Relaxed structures from a DFT study of atomic F adsorbed on Ru/Si-terminated CsCl-type RuSi(110) precovered with 15.4 F per nm²

They can include metastable forms and reference structures, such as a clean host or a free molecule. Learned potentials proposed many of the starting structures, and made any amorphous part.

A slab (F16Ru32Si32), relaxed in rev-vdW-DF2 with the first 32 atoms held:
80
Lattice="10.1525 0 0 -3.3842 9.5719 0 0 0 22.5" pbc="T T F"
Ru 0.846 1.196 6
Si 3.384 1.196 6
Ru 5.922 1.196 6
Si 8.46 1.196 6
Si 0 3.59 6
Ru 2.538 3.59 6
Si 5.076 3.59 6
Ru 7.614 3.59 6
Ru -0.846 5.982 6
Si 1.692 5.982 6
Ru 4.23 5.982 6
Si 6.768 5.982 6
Si -1.692 8.375 6
Ru 0.846 8.375 6
Si 3.384 8.375 6
Ru 5.922 8.375 6
Si 0 0 8.072
Ru 2.538 0 8.072
Si 5.076 0 8.072
Ru 7.614 0 8.072
Ru -0.846 2.393 8.072
Si 1.692 2.393 8.072
Ru 4.23 2.393 8.072
Si 6.768 2.393 8.072
Si -1.692 4.786 8.072
Ru 0.846 4.786 8.072
Si 3.384 4.786 8.072
Ru 5.922 4.786 8.072
Ru -2.538 7.179 8.072
Si 0 7.179 8.072
Ru 2.538 7.179 8.072
Si 5.076 7.179 8.072
Ru 0.846 1.196 10
Ru 5.922 1.197 10.002
Ru 2.538 3.59 10
Ru 7.615 3.589 10.002
Ru -0.846 5.982 10
Ru 4.23 5.983 10.002
Ru 0.846 8.376 10
Ru 5.922 8.374 10.002
Si 3.383 1.197 10.208
Si 8.461 1.196 10.208
Si 0.001 3.589 10.208
Si 5.076 3.59 10.208
Si 1.692 5.982 10.208
Si 6.769 5.982 10.208
Si -1.692 8.375 10.208
Si 3.383 8.376 10.208
Ru 2.538 0 12.086
Ru 7.615 0 12.086
Ru -0.845 2.392 12.086
Ru 4.229 2.394 12.086
Ru 0.846 4.786 12.086
Ru 5.922 4.786 12.086
Ru -2.537 7.178 12.086
Ru 2.536 7.179 12.086
Si 5.075 0 12.897
Si 1.692 2.393 12.901
Si 6.768 2.394 12.895
Si -1.691 4.784 12.898
Si 3.384 4.786 12.899
Si -0.001 7.179 12.901
Si 5.075 7.18 12.893
Si -3.383 9.57 12.899
F 4.676 1.113 14.088
F 9.753 1.111 14.089
F 2.09 1.28 14.091
F 7.166 1.28 14.086
F 1.293 3.503 14.092
F 6.369 3.503 14.089
F -1.293 3.674 14.091
F 3.783 3.676 14.091
F 2.985 5.899 14.088
F 8.061 5.897 14.089
F 0.398 6.066 14.091
F 5.475 6.068 14.085
F -0.4 8.289 14.092
F 4.676 8.289 14.087
F -2.986 8.46 14.091
F 2.09 8.462 14.09

A slab (F16Ru32Si32), relaxed in rev-vdW-DF2 with the first 32 atoms held:
80
Lattice="10.1525 0 0 -3.3842 9.5719 0 0 0 22.5" pbc="T T F"
Ru 0.846 1.196 6
Si 3.384 1.196 6
Ru 5.922 1.196 6
Si 8.46 1.196 6
Si 0 3.59 6
Ru 2.538 3.59 6
Si 5.076 3.59 6
Ru 7.614 3.59 6
Ru -0.846 5.982 6
Si 1.692 5.982 6
Ru 4.23 5.982 6
Si 6.768 5.982 6
Si -1.692 8.375 6
Ru 0.846 8.375 6
Si 3.384 8.375 6
Ru 5.922 8.375 6
Si 0 0 8.072
Ru 2.538 0 8.072
Si 5.076 0 8.072
Ru 7.614 0 8.072
Ru -0.846 2.393 8.072
Si 1.692 2.393 8.072
Ru 4.23 2.393 8.072
Si 6.768 2.393 8.072
Si -1.692 4.786 8.072
Ru 0.846 4.786 8.072
Si 3.384 4.786 8.072
Ru 5.922 4.786 8.072
Ru -2.538 7.179 8.072
Si 0 7.179 8.072
Ru 2.538 7.179 8.072
Si 5.076 7.179 8.072
Ru 0.846 1.196 10.019
Ru 5.922 1.196 10.019
Ru 2.538 3.59 10.019
Ru 7.614 3.59 10.019
Ru -0.846 5.983 10.019
Ru 4.23 5.983 10.019
Ru 0.846 8.375 10.019
Ru 5.922 8.375 10.019
Si 3.384 1.196 10.191
Si 8.46 1.196 10.191
Si -0.001 3.589 10.191
Si 5.076 3.589 10.192
Si 1.692 5.982 10.191
Si 6.768 5.982 10.191
Si -1.692 8.376 10.192
Si 3.384 8.375 10.191
Ru 2.538 0 12.128
Ru 7.615 -0.001 12.128
Ru -0.846 2.393 12.128
Ru 4.23 2.393 12.128
Ru 0.846 4.786 12.128
Ru 5.922 4.785 12.128
Ru -2.539 7.178 12.128
Ru 2.538 7.178 12.128
Si 0.001 0 12.771
Si 5.077 -0.001 12.77
Si 1.692 2.393 12.771
Si 6.768 2.392 12.771
Si -1.692 4.785 12.77
Si 3.384 4.785 12.77
Si -0.001 7.179 12.77
Si 5.075 7.178 12.77
F 2.539 0 14.053
F -0.846 2.392 14.053
F 4.231 2.392 14.053
F 0.846 4.786 14.052
F 5.923 4.785 14.052
F 2.537 7.178 14.052
F 7.613 7.178 14.052
F 4.231 9.57 14.052
F 0.001 -0.001 14.347
F 5.077 -0.001 14.346
F 1.692 2.393 14.347
F 6.768 2.392 14.347
F -1.693 4.786 14.346
F 3.384 4.785 14.346
F -0.001 7.179 14.346
F 5.076 7.177 14.346

A slab (F16Ru32Si32), relaxed in rev-vdW-DF2 with the first 32 atoms held:
80
Lattice="10.1525 0 0 -3.3842 9.5719 0 0 0 22.5" pbc="T T F"
Ru 0.846 1.196 6
Si 3.384 1.196 6
Ru 5.922 1.196 6
Si 8.46 1.196 6
Si 0 3.59 6
Ru 2.538 3.59 6
Si 5.076 3.59 6
Ru 7.614 3.59 6
Ru -0.846 5.982 6
Si 1.692 5.982 6
Ru 4.23 5.982 6
Si 6.768 5.982 6
Si -1.692 8.375 6
Ru 0.846 8.375 6
Si 3.384 8.375 6
Ru 5.922 8.375 6
Si 0 0 8.072
Ru 2.538 0 8.072
Si 5.076 0 8.072
Ru 7.614 0 8.072
Ru -0.846 2.393 8.072
Si 1.692 2.393 8.072
Ru 4.23 2.393 8.072
Si 6.768 2.393 8.072
Si -1.692 4.786 8.072
Ru 0.846 4.786 8.072
Si 3.384 4.786 8.072
Ru 5.922 4.786 8.072
Ru -2.538 7.179 8.072
Si 0 7.179 8.072
Ru 2.538 7.179 8.072
Si 5.076 7.179 8.072
Ru 0.892 1.213 10.045
Ru 2.539 3.575 10.024
Ru 7.577 3.596 10.011
Ru -0.84 6.012 10.027
Ru 4.262 5.991 10.042
Ru 0.813 8.369 10.027
Ru 5.934 1.231 10.07
Si 8.566 1.176 10.145
Si -0.06 3.647 10.106
Si 1.772 5.96 10.143
Ru 5.923 8.342 10.06
Si 3.447 1.167 10.198
Si 4.988 3.629 10.247
Si 6.847 5.935 10.245
Si -1.751 8.387 10.2
Si 3.326 8.444 10.158
Ru -0.869 2.5 11.941
Ru 0.86 4.779 11.92
Ru 7.699 0.028 11.952
Ru 2.518 7.238 11.957
Si 6.713 2.388 12.124
Ru 5.925 4.757 12.124
Si 5.11 7.159 12.129
Ru 4.15 2.472 12.188
Ru -2.484 7.05 12.196
Ru -0.855 9.538 12.2
Si 1.749 2.289 12.328
Si -0.077 7.2 12.36
F 9.605 0.61 13.632
F 6.936 1.585 13.595
F -0.728 4.365 13.646
F 2.424 5.164 13.658
F 4.795 7.652 13.69
F 2.134 8.802 13.722
F 1.215 2.628 13.884
Si 3.646 4.062 13.894
Si 8.137 5.403 13.883
F 0.354 6.837 13.94
Si -2.427 9.541 13.958
Si 0.66 9.52 14.004
F 7.084 4.195 14.243
F 4.581 1.466 14.319
F 4.804 5.159 14.257
F 7.215 8.015 14.294
F 3.315 3.503 15.343
F -1.752 5.963 15.346
F 1.218 0.512 15.428
F 0.335 9.008 15.472

A slab (F16Ru32Si32), relaxed in rev-vdW-DF2 with the first 32 atoms held:
80
Lattice="10.1525 0 0 -3.3842 9.5719 0 0 0 22.5" pbc="T T F"
Ru 0.846 1.196 6
Si 3.384 1.196 6
Ru 5.922 1.196 6
Si 8.46 1.196 6
Si 0 3.59 6
Ru 2.538 3.59 6
Si 5.076 3.59 6
Ru 7.614 3.59 6
Ru -0.846 5.982 6
Si 1.692 5.982 6
Ru 4.23 5.982 6
Si 6.768 5.982 6
Si -1.692 8.375 6
Ru 0.846 8.375 6
Si 3.384 8.375 6
Ru 5.922 8.375 6
Si 0 0 8.072
Ru 2.538 0 8.072
Si 5.076 0 8.072
Ru 7.614 0 8.072
Ru -0.846 2.393 8.072
Si 1.692 2.393 8.072
Ru 4.23 2.393 8.072
Si 6.768 2.393 8.072
Si -1.692 4.786 8.072
Ru 0.846 4.786 8.072
Si 3.384 4.786 8.072
Ru 5.922 4.786 8.072
Ru -2.538 7.179 8.072
Si 0 7.179 8.072
Ru 2.538 7.179 8.072
Si 5.076 7.179 8.072
Ru 0.847 1.197 10.01
Si 3.399 1.183 10.03
Ru 5.952 1.202 9.998
Ru 2.517 3.533 10.04
Ru 0.81 8.371 10.015
Ru 5.899 8.379 10.004
Ru 7.573 3.565 10.089
Ru -0.823 5.96 10.051
Si 1.732 6 10.077
Ru 4.212 5.972 10.051
Si 8.523 1.181 10.167
Si 4.978 3.621 10.243
Si 6.795 5.989 10.24
Si -1.798 8.419 10.221
Si -0.044 3.654 10.293
Si 3.333 8.397 10.29
Ru 4.207 2.156 12.037
Ru 2.523 0.039 12.059
Ru 7.587 0.112 12.067
Ru -0.681 2.251 12.062
Ru 5.895 4.788 12.145
Ru 1.037 4.879 12.099
Ru -2.397 7.096 12.088
Si -0.015 7.186 12.068
Si 6.804 2.389 12.191
Ru 2.324 7.363 12.163
Si 1.74 2.347 12.508
F 5.661 8.101 13.157
Si 4.129 3.992 13.496
F 2.661 4.77 13.64
Si 5.31 6.524 13.615
F 8.133 5.13 13.71
F 4.651 0.773 13.839
F 6.842 2.65 13.818
Si -0.506 4.519 13.857
Si 2.176 8.961 13.902
F 3.729 6.875 13.972
F 1.784 2.494 14.161
Si -1.882 9.292 14.222
F -0.851 2.999 14.345
F 6.992 0.029 14.399
F 0.07 0.378 14.529
F -2.123 7.707 14.542
F 4.388 3.687 15.039
F 5.873 6.408 15.096
F 0.054 5.216 15.175
F 1.61 8.265 15.216
F 2.464 0.15 15.414

A slab (F16Ru32Si32), relaxed in rev-vdW-DF2 with the first 32 atoms held:
80
Lattice="10.1525 0 0 -3.3842 9.5719 0 0 0 22.5" pbc="T T F"
Ru 0.846 1.196 6
Si 3.384 1.196 6
Ru 5.922 1.196 6
Si 8.46 1.196 6
Si 0 3.59 6
Ru 2.538 3.59 6
Si 5.076 3.59 6
Ru 7.614 3.59 6
Ru -0.846 5.982 6
Si 1.692 5.982 6
Ru 4.23 5.982 6
Si 6.768 5.982 6
Si -1.692 8.375 6
Ru 0.846 8.375 6
Si 3.384 8.375 6
Ru 5.922 8.375 6
Si 0 0 8.072
Ru 2.538 0 8.072
Si 5.076 0 8.072
Ru 7.614 0 8.072
Ru -0.846 2.393 8.072
Si 1.692 2.393 8.072
Ru 4.23 2.393 8.072
Si 6.768 2.393 8.072
Si -1.692 4.786 8.072
Ru 0.846 4.786 8.072
Si 3.384 4.786 8.072
Ru 5.922 4.786 8.072
Ru -2.538 7.179 8.072
Si 0 7.179 8.072
Ru 2.538 7.179 8.072
Si 5.076 7.179 8.072
Ru 0.893 1.214 10.047
Ru 2.539 3.577 10.024
Ru 7.576 3.596 10.009
Ru -0.84 6.012 10.026
Ru 4.261 5.992 10.045
Ru 0.813 8.369 10.026
Ru 5.935 1.23 10.07
Si 8.566 1.178 10.145
Si -0.058 3.649 10.103
Si 1.773 5.963 10.149
Ru 5.926 8.342 10.059
Si 3.447 1.166 10.197
Si 4.988 3.63 10.247
Si 6.847 5.935 10.245
Si -1.75 8.387 10.199
Si 3.33 8.447 10.155
Ru -0.873 2.512 11.94
Ru 0.857 4.779 11.921
Ru 7.705 0.029 11.952
Ru 2.518 7.253 11.957
Si 6.712 2.384 12.125
Ru 5.928 4.753 12.125
Si 5.111 7.157 12.129
Ru 4.149 2.469 12.186
Ru -2.484 7.047 12.196
Ru -0.852 9.534 12.201
Si 1.749 2.285 12.321
Si -0.075 7.197 12.364
F 9.598 0.599 13.622
F 6.937 1.577 13.593
F -0.725 4.369 13.65
F 2.423 5.158 13.656
F 4.783 7.625 13.694
F 2.133 8.798 13.73
F 1.203 2.62 13.874
Si 3.641 4.055 13.893
Si 8.137 5.402 13.885
F 0.354 6.834 13.944
Si -2.431 9.537 13.953
Si 0.659 9.519 14.007
F 7.088 4.191 14.245
F 4.583 1.465 14.32
F 4.805 5.142 14.261
F 7.209 8.011 14.291
F 3.3 3.492 15.339
F -1.756 5.964 15.347
F 1.208 0.512 15.422
F 0.329 9.011 15.476

A slab (F16Ru32Si32), relaxed in rev-vdW-DF2 with the first 32 atoms held:
80
Lattice="10.1525 0 0 -3.3842 9.5719 0 0 0 22.5" pbc="T T F"
Ru 0.846 1.196 6
Si 3.384 1.196 6
Ru 5.922 1.196 6
Si 8.46 1.196 6
Si 0 3.59 6
Ru 2.538 3.59 6
Si 5.076 3.59 6
Ru 7.614 3.59 6
Ru -0.846 5.982 6
Si 1.692 5.982 6
Ru 4.23 5.982 6
Si 6.768 5.982 6
Si -1.692 8.375 6
Ru 0.846 8.375 6
Si 3.384 8.375 6
Ru 5.922 8.375 6
Si 0 0 8.072
Ru 2.538 0 8.072
Si 5.076 0 8.072
Ru 7.614 0 8.072
Ru -0.846 2.393 8.072
Si 1.692 2.393 8.072
Ru 4.23 2.393 8.072
Si 6.768 2.393 8.072
Si -1.692 4.786 8.072
Ru 0.846 4.786 8.072
Si 3.384 4.786 8.072
Ru 5.922 4.786 8.072
Ru -2.538 7.179 8.072
Si 0 7.179 8.072
Ru 2.538 7.179 8.072
Si 5.076 7.179 8.072
Ru 7.6 3.602 10
Ru -0.833 6.02 10.049
Ru 4.278 5.991 10.046
Ru 0.824 8.368 10.032
Ru 5.945 8.364 10.01
Ru 0.872 1.237 10.092
Ru 5.94 1.214 10.074
Si 8.552 1.206 10.112
Ru 2.498 3.582 10.086
Si 1.806 6.01 10.117
Si 3.376 8.46 10.129
Si 3.469 1.135 10.193
Si 4.978 3.608 10.232
Si 6.835 5.938 10.213
Si -1.756 8.399 10.165
Si -0.041 3.718 10.259
Ru 2.553 7.34 11.942
Ru 4.442 9.557 11.942
Ru 9.159 2.499 12.004
Ru 1.046 5.015 12.019
Si 1.918 2.138 12.121
Si 6.729 2.37 12.105
Ru 5.92 4.729 12.077
Ru 4.212 2.415 12.198
Si -0.176 7.145 12.231
Si 5.029 7.128 12.178
Ru 7.575 7.083 12.168
Ru -0.855 9.448 12.22
F 0.869 2.711 13.315
F 9.532 0.523 13.585
F -1.097 4.193 13.644
F 7 1.799 13.659
F 0.336 6.476 13.73
F 4.541 6.852 13.745
F 2.477 4.946 13.763
F 2.093 8.657 13.768
Si 8.013 5.463 13.855
Si -2.483 9.468 13.922
Si 0.633 9.416 14.033
Si 3.509 3.692 14.133
F 6.711 4.526 14.214
F 7.067 7.994 14.348
F 4.641 1.291 14.471
F 4.506 4.408 15.141
F 2.609 2.847 15.152
F 1.139 0.566 15.344
F -1.736 5.97 15.305
F 0.214 8.77 15.428

A slab (F16Ru32Si32), relaxed in rev-vdW-DF2 with the first 32 atoms held:
80
Lattice="10.1525 0 0 -3.3842 9.5719 0 0 0 22.5" pbc="T T F"
Ru 0.846 1.196 6
Si 3.384 1.196 6
Ru 5.922 1.196 6
Si 8.46 1.196 6
Si 0 3.59 6
Ru 2.538 3.59 6
Si 5.076 3.59 6
Ru 7.614 3.59 6
Ru -0.846 5.982 6
Si 1.692 5.982 6
Ru 4.23 5.982 6
Si 6.768 5.982 6
Si -1.692 8.375 6
Ru 0.846 8.375 6
Si 3.384 8.375 6
Ru 5.922 8.375 6
Si 0 0 8.072
Ru 2.538 0 8.072
Si 5.076 0 8.072
Ru 7.614 0 8.072
Ru -0.846 2.393 8.072
Si 1.692 2.393 8.072
Ru 4.23 2.393 8.072
Si 6.768 2.393 8.072
Si -1.692 4.786 8.072
Ru 0.846 4.786 8.072
Si 3.384 4.786 8.072
Ru 5.922 4.786 8.072
Ru -2.538 7.179 8.072
Si 0 7.179 8.072
Ru 2.538 7.179 8.072
Si 5.076 7.179 8.072
Ru 5.904 1.207 9.976
Ru 2.554 3.598 10.018
Ru 7.595 3.594 10.016
Ru 0.814 8.382 10.027
Ru 5.943 8.368 10
Ru 0.893 1.229 10.066
Si -0.065 3.677 10.128
Ru -0.839 6.048 10.051
Si 1.785 5.979 10.141
Ru 4.27 6.035 10.078
Si 3.338 8.458 10.134
Si 3.41 1.153 10.185
Si 8.502 1.193 10.21
Si 5.054 3.635 10.236
Si -1.714 8.431 10.171
Si 6.842 5.946 10.263
Ru 0.93 4.809 11.923
Ru -0.816 2.487 11.989
Ru 2.478 7.319 11.957
Ru 4.375 9.436 11.986
Ru 4.159 2.488 12.126
Ru 6.01 4.728 12.201
Si 5.118 7.121 12.217
Ru -2.517 7.289 12.157
Si 1.822 2.312 12.299
Si -0.045 7.165 12.325
Ru -0.816 9.543 12.266
F 6.176 1.306 12.821
Si 7.107 2.74 12.907
Si 7.887 5.361 13.508
F -0.914 4.375 13.568
F 9.62 0.63 13.663
F 2.638 5.139 13.681
F 1.205 2.697 13.824
F 4.665 7.275 13.806
F 0.144 6.627 13.9
F 2.048 8.619 13.881
Si 0.979 0.003 14.006
Si 3.716 3.916 13.976
Si 0.626 9.449 14.177
F 5.05 4.792 14.375
F 7.232 8.051 14.354
F 7.339 2.639 14.506
F 4.597 1.231 14.817
F 7.685 5.565 15.068
F 3.247 3.418 15.406
F 1.225 0.608 15.453
F 0.09 8.688 15.475

A slab (F16Ru32Si32), relaxed in rev-vdW-DF2 with the first 32 atoms held:
80
Lattice="10.1525 0 0 -3.3842 9.5719 0 0 0 22.5" pbc="T T F"
Ru 0.846 1.196 6
Si 3.384 1.196 6
Ru 5.922 1.196 6
Si 8.46 1.196 6
Si 0 3.59 6
Ru 2.538 3.59 6
Si 5.076 3.59 6
Ru 7.614 3.59 6
Ru -0.846 5.982 6
Si 1.692 5.982 6
Ru 4.23 5.982 6
Si 6.768 5.982 6
Si -1.692 8.375 6
Ru 0.846 8.375 6
Si 3.384 8.375 6
Ru 5.922 8.375 6
Si 0 0 8.072
Ru 2.538 0 8.072
Si 5.076 0 8.072
Ru 7.614 0 8.072
Ru -0.846 2.393 8.072
Si 1.692 2.393 8.072
Ru 4.23 2.393 8.072
Si 6.768 2.393 8.072
Si -1.692 4.786 8.072
Ru 0.846 4.786 8.072
Si 3.384 4.786 8.072
Ru 5.922 4.786 8.072
Ru -2.538 7.179 8.072
Si 0 7.179 8.072
Ru 2.538 7.179 8.072
Si 5.076 7.179 8.072
Ru 0.816 1.219 10.03
Si 3.387 1.201 10.004
Ru 5.95 1.154 10.032
Ru 2.491 3.603 10.032
Ru -0.795 5.972 10.032
Si -1.695 8.372 10.003
Ru 0.877 8.354 10.031
Ru 5.895 8.416 10.032
Ru 7.627 3.581 10.085
Ru 4.216 5.994 10.091
Si 4.924 3.364 10.216
Si 6.931 6.202 10.216
Si 8.454 1.236 10.265
Si -0.038 3.585 10.265
Si 1.731 5.99 10.267
Si 3.392 8.338 10.266
Ru 5.911 4.795 11.635
Ru 2.538 0 11.752
Ru 4.01 2.083 11.967
Ru -2.319 7.492 11.967
Ru 7.615 0.003 12.387
Ru -0.813 2.372 12.403
Ru 0.846 4.789 12.386
Ru 2.506 7.205 12.406
F 6.064 2.968 13.278
F 4.159 4.321 13.289
F 7.683 5.257 13.278
F 5.779 6.611 13.289
Si 7.35 1.997 13.6
Si -1.123 4.373 13.599
Si 2.812 5.205 13.606
Si 4.493 7.583 13.606
Si 9.494 0.438 13.75
F 4.423 0.569 13.71
F 2.444 1.973 13.713
Si 1.063 2.872 13.749
Si 0.628 6.706 13.749
F -0.752 7.607 13.71
F -2.732 9.011 13.712
Si 2.35 9.142 13.749
F 7.224 2.064 15.191
F -1.226 4.472 15.191
F 2.912 5.109 15.198
F 4.616 7.519 15.198
F 9.399 0.532 15.341
F 0.941 2.93 15.341
F 0.746 6.65 15.341
F 2.444 9.05 15.341

A slab (F15Ru32Si32), relaxed in rev-vdW-DF2 with the first 32 atoms held:
79
Lattice="10.1525 0 0 -3.3842 9.5719 0 0 0 22.5" pbc="T T F"
Ru 0.846 1.196 6
Si 3.384 1.196 6
Ru 5.922 1.196 6
Si 8.46 1.196 6
Si 0 3.59 6
Ru 2.538 3.59 6
Si 5.076 3.59 6
Ru 7.614 3.59 6
Ru -0.846 5.982 6
Si 1.692 5.982 6
Ru 4.23 5.982 6
Si 6.768 5.982 6
Si -1.692 8.375 6
Ru 0.846 8.375 6
Si 3.384 8.375 6
Ru 5.922 8.375 6
Si 0 0 8.072
Ru 2.538 0 8.072
Si 5.076 0 8.072
Ru 7.614 0 8.072
Ru -0.846 2.393 8.072
Si 1.692 2.393 8.072
Ru 4.23 2.393 8.072
Si 6.768 2.393 8.072
Si -1.692 4.786 8.072
Ru 0.846 4.786 8.072
Si 3.384 4.786 8.072
Ru 5.922 4.786 8.072
Ru -2.538 7.179 8.072
Si 0 7.179 8.072
Ru 2.538 7.179 8.072
Si 5.076 7.179 8.072
Ru 0.863 1.188 10.021
Ru 5.925 1.222 10.01
Ru 2.533 3.547 10.038
Ru -0.855 5.995 10.011
Ru 4.258 5.974 10.014
Ru 0.795 8.355 10.048
Ru 7.594 3.547 10.055
Si -0.073 3.603 10.138
Si 1.742 5.908 10.13
Ru 5.902 8.335 10.101
Si 3.288 8.393 10.112
Si 8.511 1.115 10.178
Si 3.434 1.181 10.17
Si 6.843 5.957 10.204
Si -1.742 8.427 10.193
Si 5.035 3.648 10.251
Ru 0.753 4.795 11.931
Ru 2.548 7.12 11.924
Ru 4.045 9.56 11.949
Ru -0.799 2.316 11.969
Ru 4.226 2.411 12.146
Ru 2.563 0.075 12.213
Si 6.776 2.451 12.238
Ru 5.924 4.883 12.166
Ru -2.431 7.103 12.157
Si 5.109 7.165 12.254
Si -0.042 7.315 12.342
Si 1.777 2.458 12.368
Si 4.033 4.396 13.451
F 2.717 5.413 13.539
F 2.288 9.14 13.644
F 9.723 0.815 13.725
F -0.903 4.35 13.721
F 7.134 2.305 13.845
F 4.845 7.791 13.776
Si -1.953 5.607 13.934
F 0.582 7.004 13.874
Si 1.039 0.072 13.998
Si 4.129 0.124 13.974
F 1.564 2.953 13.954
F 4.546 1.679 14.336
F 6.829 4.804 14.349
F 7.244 8.154 14.368
F 4.248 4.231 15.02
F -1.493 6.16 15.349
F 1.388 0.652 15.439
F 0.516 9.112 15.433
